Simulation summary

Al4SrO7 (C2/c, no. 15) by r2SCAN → theoretical density 3.25 g/cm³, decomposition energy ΔEd (compound minus competing phases) 13 meV atom⁻¹, crystal binding energy relative to isolated atoms 6.32 eV/atom; vs measured: Al4SrO7 (β, orthorhombic, Cmme): density 4.84 g/cm³ (single crystal, X-ray density, phase prepared at high pressure)
Th31Tb (Pm-3m, no. 221) by r2SCAN → theoretical density 11.86 g/cm³, decomposition energy ΔEd (compound minus competing phases) 8 meV atom⁻¹, DOS at the Fermi level 1.19 per eV per atom
Ga2AsSe (P4/mmm, no. 123) by PBEsol → theoretical density 6.36 g/cm³, decomposition energy ΔEd (compound minus competing phases) 180 meV atom⁻¹, DOS at the Fermi level 0.26 per eV per atom
Nb3K2Se6 (Amm2, no. 38) by r2SCAN → theoretical density 5.10 g/cm³, decomposition energy ΔEd (compound minus competing phases) 6 meV atom⁻¹, crystal binding energy relative to isolated atoms 4.50 eV/atom, DOS at the Fermi level 0.42 per eV per atom
Zn7RuSm16Sb32 (I-42m, no. 121) by r²SCAN+rVV10 → theoretical density 7.66 g/cm³, decomposition energy ΔEd (compound minus competing phases) 30 meV atom⁻¹, DOS at the Fermi level 0.31 per eV per atom
Y4Te3S2 (C2/m) by r2SCAN → theoretical density 5.01 g/cm³, decomposition energy ΔEd (compound minus competing phases) 61 meV atom⁻¹, crystal binding energy relative to isolated atoms 5.14 eV/atom, DOS at the Fermi level 0.37 per eV per atom
Ga2Ta (P6_222, no. 180) by r2SCAN → theoretical density 10.77 g/cm³, decomposition energy ΔEd (compound minus competing phases) 210 meV atom⁻¹, crystal binding energy relative to isolated atoms 4.59 eV/atom, DOS at the Fermi level 0.49 per eV per atom
Hg2MgTe3 (Cc, no. 9) by r2SCAN → theoretical density 6.41 g/cm³, decomposition energy ΔEd (compound minus competing phases) 13 meV atom⁻¹, crystal binding energy relative to isolated atoms 2.05 eV/atom
Er2(CN2)NBr (Cmmm) by r²SCAN+rVV10 → theoretical density 7.22 g/cm³, decomposition energy ΔEd (compound minus competing phases) -22 meV atom⁻¹
Sc5Si3 (P6_3/mcm, no. 193) by r²SCAN+rVV10 → theoretical density 3.29 g/cm³, decomposition energy ΔEd (compound minus competing phases) -90 meV atom⁻¹, crystal binding energy relative to isolated atoms 5.27 eV/atom, DOS at the Fermi level 0.59 per eV per atom; vs measured: density 3.3 g/cm³ (Mn5Si3 type)
TaSe7F48 (R-3, no. 148) by HSE06+D3 → theoretical density 3.28 g/cm³, decomposition energy ΔEd (compound minus competing phases) 38 meV atom⁻¹
Zr3Hf (P6_3/mmc, no. 194) by r2SCAN → theoretical density 8.08 g/cm³, decomposition energy ΔEd (compound minus competing phases) 34 meV atom⁻¹, crystal binding energy relative to isolated atoms 5.85 eV/atom, DOS at the Fermi level 0.70 per eV per atom
Cs2ZrCl6 (Fm-3m) by r²SCAN+rVV10 → theoretical density 3.44 g/cm³, decomposition energy ΔEd (compound minus competing phases) -161 meV atom⁻¹, crystal binding energy relative to isolated atoms 4.09 eV/atom; vs measured: density 3.33 g/cm³ (cubic)
V16Bi15AgO64 (I-4m2, no. 119), spin-paired calculation by r2SCAN → theoretical density 6.21 g/cm³, crystal binding energy relative to isolated atoms 5.11 eV/atom
CuLa3GeSe7 (P6_3, no. 173) by r²SCAN+rVV10 → theoretical density 6.00 g/cm³, decomposition energy ΔEd (compound minus competing phases) -48 meV atom⁻¹, crystal binding energy relative to isolated atoms 4.96 eV/atom
In2S5 (C2/m, no. 12) by r²SCAN+rVV10 → theoretical density 3.92 g/cm³, decomposition energy ΔEd (compound minus competing phases) 224 meV atom⁻¹, crystal binding energy relative to isolated atoms 3.28 eV/atom
Ca3Al2Si3O12 (Ia-3d) by r2SCAN → theoretical density 3.61 g/cm³, decomposition energy ΔEd (compound minus competing phases) -28 meV atom⁻¹, crystal binding energy relative to isolated atoms 6.38 eV/atom; vs measured: density 3.6 g/cm³ (grossular garnet, from unit cell)
Sn4RhSr (Cmcm, no. 63) by r²SCAN+rVV10 → theoretical density 7.46 g/cm³, decomposition energy ΔEd (compound minus competing phases) 26 meV atom⁻¹, crystal binding energy relative to isolated atoms 4.07 eV/atom, DOS at the Fermi level 0.40 per eV per atom
Ag3TeSe4 (Cmmm, no. 65) by r²SCAN+rVV10 → theoretical density 7.30 g/cm³, decomposition energy ΔEd (compound minus competing phases) 24 meV atom⁻¹, crystal binding energy relative to isolated atoms 2.91 eV/atom, DOS at the Fermi level 0.45 per eV per atom
SiTe (Cmc21) by r²SCAN+rVV10 → theoretical density 4.50 g/cm³, decomposition energy ΔEd (compound minus competing phases) 59 meV atom⁻¹, crystal binding energy relative to isolated atoms 3.67 eV/atom
InCdPS (R3m, no. 160) by r2SCAN → theoretical density 4.71 g/cm³, decomposition energy ΔEd (compound minus competing phases) 12 meV atom⁻¹, crystal binding energy relative to isolated atoms 3.03 eV/atom
Sc4Ni2In5 (Pbam) by r2SCAN → theoretical density 6.51 g/cm³, decomposition energy ΔEd (compound minus competing phases) 64 meV atom⁻¹, crystal binding energy relative to isolated atoms 3.88 eV/atom, DOS at the Fermi level 0.57 per eV per atom
Sc4C5 (P2/m) by r²SCAN+rVV10 → theoretical density 3.48 g/cm³, crystal binding energy relative to isolated atoms 6.72 eV/atom, DOS at the Fermi level 0.224 per eV per atom
CdBi8Ca8K7Cl48 (P-3, no. 147) by r2SCAN → theoretical density 2.93 g/cm³, decomposition energy ΔEd (compound minus competing phases) 25 meV atom⁻¹, crystal binding energy relative to isolated atoms 3.35 eV/atom